DFT results

We ran MACE-MPA-0 (machine-learned potential) on Ge$_2$HfNbSi$_2$ (C2, No. 5) and found that its formation energy is -0.43 eV/atom.
When CdMgO$_6$Sn$_2$ (R3, No. 146) is calculated with GW (G0W0 from PBE), the calculated smallest direct gap is 3.327 eV.
We ran PBE on ordered Zr$_{0.25}$Ti$_{0.75}$O$_2$ (C222, No. 21) (-2.4% uniaxial deformation along [001], cell otherwise fixed) and found that its energy relative to the unstrained cell is 6.956 meV/atom and its uniaxial stress, positive in tension is -7.071 GPa.
When CdHg$_2$S$_3$ (Cm, No. 8) (-3% equibiaxial strain in (100)) is calculated with Stillinger-Weber (force field), the energy relative to the unstrained cell is 18.06 meV/atom and the mean in-plane stress, positive in tension is -3.971 GPa.
We ran PBEsol on H$_3$O$_3$Sc (P6$_3$, No. 173) (at the lattice parameters of YH$_3$O$_3$) (remark: without LO-TO splitting) and found that its highest zone-center phonon frequency is 3460 cm-1.
When AuCuSn$_2$ (P$\bar{3}$1m, No. 162) (+2.4% strain applied along the [1$\bar{1}$00] axis) is calculated with PBE, the density of states within about 0.4 eV of the Fermi level is 0.342 states/eV per atom.
When Ga$_4$SSe$_2$Te (P3m1, No. 156) (P3m1 ordering, 25% unlike pairs) is calculated with PBE+D3(BJ), the lattice constant a is 3.813 Å, the lattice constant c is 15.84 Å, the density is 4.967 g/cm³ and the mean distance to the nearest neighbour is 2.467 Å.
We ran PBEsol on BaHf$_2$O$_6$Sr (P4/mmm, No. 123) and found that its volume is 14.1 Å³/atom.
We ran MACE-MPA-0 (machine-learned potential) on Cu$_4$Fe$_3$In (Pmmm, No. 47) and found that its bulk modulus is 126 GPa.
When SnSi7C8 (Pm) is calculated with LDA, the formation energy is -0.06 eV/atom.
When Cd$_6$Se$_5$Te (Cm, No. 8) (+2.25% (010) biaxial strain, out-of-plane dimension fixed) is calculated with r2SCAN (remark: doubtful), the energy relative to the unstrained cell is 8.955 meV/atom.
When Ca$_2$O$_6$SeTe (Pm, No. 6) is calculated with r2SCAN, the calculated band gap is 2.14 eV.